Calculated properties

Cr5B3 (space group I4/mcm), r2SCAN structure by r2SCAN + Boltzmann transport with a constant mean free path (remark: this method missed its lab check) -> ordinary low-field Hall coefficient RH for B ∥ a at 295 K (negative for electrons) -0.994 ×10⁻¹⁰ m³/C, normal Hall coefficient at 295 K in a weak magnetic field parallel to c (negative for n-type conduction) -2.19 ×10⁻¹⁰ m³/C, direction-averaged ordinary low-field Hall coefficient RH at 295 K (negative for electrons) -1.39 ×10⁻¹⁰ m³/C